Calculated properties

With r2SCAN meta-GGA, we obtain for RhFeV4 (P4/mmm, no. 123) a perceptual lightness L* of 82, a CIELAB a* of 0.00, a colour coordinate b* of 3 and a CIE 1976 a,b chroma of 3.
Calculations on Al4Zn7Ag (P-3m1, no. 164) with r2SCAN meta-GGA yield a perceptual lightness L* of 94, a CIELAB a* of 0.00, a colour coordinate b* of 4 and a CIE 1976 a,b chroma of 4.
Calculations on NbY4N5 (I4, no. 79) with r2SCAN meta-GGA yield a perceptual lightness L* of 42, a CIELAB a* of 8, a colour coordinate b* of -15 and a CIE 1976 a,b chroma of 17.
Calculations on ZnGa3Al2 (P-1) with r2SCAN meta-GGA yield a perceptual lightness L* of 94, a CIELAB a* of -1, a colour coordinate b* of -2 and a CIE 1976 a,b chroma of 2.